Simulation summary

Crystal, Symmetry, Method, Calculated direct gap E_g^dir [eV], Density ρ [g/cm^3], Energy relative to competing phases [meV atom⁻¹]
tetragonal CuAlGeTe₄, I-4, DFT-HSE06, 1.46, 5.37, 6